We ran r2SCAN on the Ti4Mo3(0001) surface in No. 166 (t_film = 12.8 Å) and found that its surface energy σ is 2.8 J/m2.

When neutral Au_Sc (site 3 of 3) in Sc5Co2Au in No. 69 (periodic cell with 32 atoms) is calculated with GAM, the DOS within ~0.4 eV of EF is 1.039 states/eV per atom.

When Si substituting for Ge in V4GaGe in P4/mmm (1 in 4) is calculated with N12, the DOS within ~0.4 eV of EF is 0.808 states/eV per atom.

We ran r2SCAN on Ti3AlO in No. 63 and found that its length of lattice vector a is 3.021 Å, its length of lattice vector b is 10.68 Å and its cell length c is 8.493 Å.

When Br_Se (next to 3 Cd and 1 Zn) in Cd2ZnSeTe2 in No. 156 (1 in every 6 substituted) is calculated with PBEsol (remark: doubtful), the net spin magnetic moment per cell is 0.264 μB and the maximum atom-resolved spin moment is 0.016 μB.

When the (110) surface of Ag2TeS in Cmc21 (12.2 Å film) is calculated with optB86b-vdW, the vacuum work function is 4.5 eV.

When MoSi2-type HfPd2 is calculated with r2SCAN, the DOS within ~0.4 eV of EF is 0.523 states/eV per atom.

We ran TASK on a sheet of Mo2S3Te in Pmc21 (2 layers) (remark: doubtful) and found that its CBM depth below vacuum is 5.6 eV.

When Ca_Li (site 1 of 3) in Li3NpO4 in No. 69 (1 in every 12 substituted) is calculated with PBEsol, the net spin magnetic moment per cell is 9 μB and the maximum atom-resolved spin moment is 1.874 μB.

When neutral V_Ta (next to 5 Pd and 9 Ta) in Ta3Pd2 in No. 139 (periodic cell with 25 atoms) is calculated with rSCAN, the DOS within ~0.4 eV of EF is 0.746 states/eV per atom.

When Pt substituting for Au in NiAu2 in I4/mmm (1 in 18) is calculated with PBEsol, the substitution energy is 0.0 eV.

When Co substituting for Pt in Pt3In8Ga in Pm-3m (1 in 6) is calculated with HSE06, the DOS within ~0.4 eV of EF is 0.323 states/eV per atom.

We ran r2SCAN on Ag2CdSiSe2Te2 in No. 5 and found that its length of lattice vector a is 13.65 Å, its length of lattice vector b is 6.085 Å and its cell length c is 6.044 Å.

We ran PET-OMat-S (machine-learned potential) on Zn_Fe in CaFeNiSi2 in No. 119 (1 in every 5 substituted) and found that its substitution energy is 0.7 eV.

When Sc2RuZn2 in I4/mmm is calculated with HSE06 (remark: doubtful: it includes the strain energy of another functional's geometry), the E_form is -0.5 eV per atom.

When Zr_Nb in Nb3Te4 in No. 176 (1 in every 12 substituted) is calculated with r2SCAN+rVV10+SOC (remark: doubtful: it includes the strain energy of another functional's geometry), the substitution energy is -1.1 eV.